DFT results

Crystal & Symmetry & Theory & Result \\
\hline
Cu$_{2}$MgAlSe$_{4}$ & I$\bar{4}$2m & r²SCAN & magnitude of the Mg quadrupole coupling constant 1.50 MHz; highest Mg NQR frequency 0.451 MHz; principal EFG component V$_{zz}$ at the Al site -0.40 ×10²¹ V/m²; aluminum electric field gradient (EFG) asymmetry parameter 0.00; magnitude of the Al quadrupole coupling constant 1.42 MHz; highest Al NQR frequency 0.427 MHz \\
Pd$_{3}$PtIn$_{2}$Te$_{6}$ & P$\bar{3}$m1 & r2SCAN+rVV10 & magnitude of the In quadrupole coupling constant 47.7 MHz; highest In NQR frequency 7.95 MHz; principal EFG component V$_{zz}$ at the Te site 6.52 ×10²¹ V/m²; tellurium electric field gradient (EFG) asymmetry parameter 0.99 \\
SrGeIrO$_{6}$ & P$\bar{3}$1c & r²SCAN & magnitude of the Ge quadrupole coupling constant 7.44 MHz; highest Ge NQR frequency 1.24 MHz; principal EFG component V$_{zz}$ at the O site 6.99 ×10²¹ V/m²; oxygen electric field gradient (EFG) asymmetry parameter 0.53; magnitude of the O quadrupole coupling constant 4.33 MHz; highest O NQR frequency 1.24 MHz \\
Hf$_{2}$Zn$_{2}$Ga & Cmmm & r²SCAN & magnitude of the Zn quadrupole coupling constant 9.61 MHz; highest Zn NQR frequency 2.55 MHz; principal EFG component V$_{zz}$ at the Ga site -6.06 ×10²¹ V/m²; gallium electric field gradient (EFG) asymmetry parameter 0.99; magnitude of the Ga quadrupole coupling constant 25.0 MHz; highest Ga NQR frequency 14.4 MHz \\
BaMg$_{2}$Ag & Cmcm & r²SCAN & magnitude of the Mg quadrupole coupling constant 4.52 MHz; highest Mg NQR frequency 1.26 MHz; principal EFG component V$_{zz}$ at the Ag site 11.1 ×10²¹ V/m²; silver electric field gradient (EFG) asymmetry parameter 0.47 \\
LaNiAl$_{6}$ & P4/mmm & r²SCAN & magnitude of the Ni quadrupole coupling constant 0.985 MHz; highest Ni NQR frequency 0.493 MHz \\
GdCoSi$_{2}$ & Cmcm & r²SCAN & magnitude of the Co quadrupole coupling constant 6.00 MHz; highest Co NQR frequency 1.27 MHz \\
Cs$_{3}$Nb$_{2}$OCl$_{10}$ & I4/mmm & r2SCAN+rVV10 & magnitude of the O quadrupole coupling constant 0.183 MHz; highest O NQR frequency 0.053 MHz \\
TiV$_{3}$S$_{8}$ & P6$_{3}$mc & r²SCAN & magnitude of the V quadrupole coupling constant 3.38 MHz; highest V NQR frequency 0.723 MHz \\
NbNiRu$_{2}$ & P4/mmm & r²SCAN & magnitude of the Ni quadrupole coupling constant 3.16 MHz; highest Ni NQR frequency 1.58 MHz; principal EFG component V$_{zz}$ at the Ru site -2.30 ×10²¹ V/m²; ruthenium electric field gradient (EFG) asymmetry parameter 1; magnitude of the Ru quadrupole coupling constant 25.5 MHz; highest Ru NQR frequency 6.76 MHz \\
BaCaN & R3m & r2SCAN+rVV10 & magnitude of the Ca quadrupole coupling constant 1.23 MHz; highest Ca NQR frequency 0.264 MHz; principal EFG component V$_{zz}$ at the N site 0.87 ×10²¹ V/m²; nitrogen electric field gradient (EFG) asymmetry parameter 0.00; magnitude of the N quadrupole coupling constant 0.429 MHz; highest N NQR frequency 0.322 MHz \\
Ba2NF & P-3m1 & r²SCAN & magnitude of the N quadrupole coupling constant 0.229 MHz; highest N NQR frequency 0.172 MHz; principal EFG component V$_{zz}$ at the F site -0.54 ×10²¹ V/m²; fluorine electric field gradient (EFG) asymmetry parameter 0.00 \\
La$_{8}$CoCu$_{2}$ & C2/m & r²SCAN & magnitude of the Cu quadrupole coupling constant 18.2 MHz; highest Cu NQR frequency 9.62 MHz \\
Na$_{3}$CrV$_{2}$Se$_{6}$ & C2/m & r²SCAN & magnitude of the V quadrupole coupling constant 6.96 MHz; highest V NQR frequency 1.36 MHz \\
Zr2Zn2GaAl & P-6m2 & r²SCAN & magnitude of the Ga quadrupole coupling constant 22.1 MHz; highest Ga NQR frequency 11.1 MHz; principal EFG component V$_{zz}$ at the Al site 1.86 ×10²¹ V/m²; aluminum electric field gradient (EFG) asymmetry parameter 0.00; magnitude of the Al quadrupole coupling constant 6.60 MHz; highest Al NQR frequency 1.98 MHz \\
PdPtAl & P6$_{3}$/mmc & r²SCAN & magnitude of the Al quadrupole coupling constant 9.42 MHz; highest Al NQR frequency 2.83 MHz \\
Sc$_{3}$ZrN$_{3}$ & I$\bar{4}$3m & r²SCAN & magnitude of the Zr quadrupole coupling constant 19.3 MHz; highest Zr NQR frequency 5.79 MHz; principal EFG component V$_{zz}$ at the N site -0.93 ×10²¹ V/m²; nitrogen electric field gradient (EFG) asymmetry parameter 0.23; magnitude of the N quadrupole coupling constant 0.458 MHz; highest N NQR frequency 0.370 MHz \\
LaInTeO$_{6}$ & P312 & r²SCAN & magnitude of the In quadrupole coupling constant 127 MHz; highest In NQR frequency 21.2 MHz; principal EFG component V$_{zz}$ at the Te site 1.87 ×10²¹ V/m²; tellurium electric field gradient (EFG) asymmetry parameter 0.00; principal EFG component V$_{zz}$ at the O site 10.2 ×10²¹ V/m²; oxygen electric field gradient (EFG) asymmetry parameter 0.62 \\
Na$_{2}$MgHf$_{2}$S$_{6}$ & C2/m & r²SCAN & magnitude of the Mg quadrupole coupling constant 2.16 MHz; highest Mg NQR frequency 0.648 MHz; principal EFG component V$_{zz}$ at the Hf site 1.00 ×10²¹ V/m²; hafnium electric field gradient (EFG) asymmetry parameter 0.11; magnitude of the Hf quadrupole coupling constant 81.6 MHz; highest Hf NQR frequency 17.5 MHz \\
GdURu$_{2}$ & P4/mmm & r²SCAN & magnitude of the Ru quadrupole coupling constant 10.0 MHz; highest Ru NQR frequency 3.00 MHz \\
C10H21NO7Zn & P-1 & r2SCAN+rVV10 & magnitude of the Zn quadrupole coupling constant 12.3 MHz; highest Zn NQR frequency 3.59 MHz \\
Ru$_{2}$MnAl & P4/mmm & r²SCAN & magnitude of the Mn quadrupole coupling constant 2.90 MHz; highest Mn NQR frequency 0.869 MHz; principal EFG component V$_{zz}$ at the Al site 0.34 ×10²¹ V/m²; aluminum electric field gradient (EFG) asymmetry parameter 0.00; magnitude of the Al quadrupole coupling constant 1.21 MHz; highest Al NQR frequency 0.362 MHz \\
BaSrPd2P2 & P-3m1 & r²SCAN & magnitude of the Sr quadrupole coupling constant 21.9 MHz; highest Sr NQR frequency 3.65 MHz; principal EFG component V$_{zz}$ at the P site -5.54 ×10²¹ V/m²; phosphorus electric field gradient (EFG) asymmetry parameter 0.00 \\
RbNa3Ga4Se6 & C2/m & r2SCAN+rVV10 & magnitude of the Ga quadrupole coupling constant 35.1 MHz; highest Ga NQR frequency 17.6 MHz \\
KLiPbS$_{2}$ & C2/m & r2SCAN+rVV10 & magnitude of the Li quadrupole coupling constant 0.053 MHz; highest Li NQR frequency 0.027 MHz; principal EFG component V$_{zz}$ at the Pb site -28.6 ×10²¹ V/m²; lead electric field gradient (EFG) asymmetry parameter 0.10 \\
C16H26Cl2CoN2O2 & P-1 & r2SCAN+rVV10 & magnitude of the Co quadrupole coupling constant 108 MHz; highest Co NQR frequency 22.9 MHz; principal EFG component V$_{zz}$ at the O site -15.9 ×10²¹ V/m²; oxygen electric field gradient (EFG) asymmetry parameter 0.78; magnitude of the O quadrupole coupling constant 9.85 MHz; highest O NQR frequency 2.70 MHz \\
CuAlHfS$_{4}$ & Imma & r²SCAN & magnitude of the Al quadrupole coupling constant 4.69 MHz; highest Al NQR frequency 1.38 MHz; principal EFG component V$_{zz}$ at the Hf site 5.02 ×10²¹ V/m²; hafnium electric field gradient (EFG) asymmetry parameter 0.14; magnitude of the Hf quadrupole coupling constant 409 MHz; highest Hf NQR frequency 87.5 MHz \\
PtAsS & P2$_{1}$3 & r²SCAN & magnitude of the S quadrupole coupling constant 7.80 MHz; highest S NQR frequency 3.90 MHz \\
Ca2Ir4ZnSi3 & P-4m2 & r²SCAN & magnitude of the Zn quadrupole coupling constant 1.88 MHz; highest Zn NQR frequency 0.563 MHz \\
Cs3AlBi2 & Ibam & r2SCAN+rVV10 & magnitude of the Bi quadrupole coupling constant 458 MHz; highest Bi NQR frequency 76.0 MHz \\
ordered Na$_{0.25}$Li$_{0.75}$NH$_{2}$ & I$\bar{4}$ & r²SCAN & magnitude of the N quadrupole coupling constant 3.75 MHz; highest N NQR frequency 3.57 MHz \\
MnCu$_{2}$Zn$_{8}$ & P$\bar{1}$ & r²SCAN & magnitude of the Cu quadrupole coupling constant 6.23 MHz; highest Cu NQR frequency 3.17 MHz \\